Simulation summary

r2SCAN meta-GGA gives the 197Au Mössbauer spectrum of Ca6AuIn2 in No. 136 a ΔE_Q(Au) of -0.85 mm/s, an EFG V_zz (Au) of -7.92 ×10²¹ V/m² and a quadrupole asymmetry parameter for gold of 0.26.

r2SCAN+rVV10 predicts that KCeI4 in C2/m has a monolayer EA of 4.62 eV, a single-layer thickness (outermost atoms, center to center) of 3.59 Å and a lattice strain on going from bulk to free-standing monolayer of -0.2 %.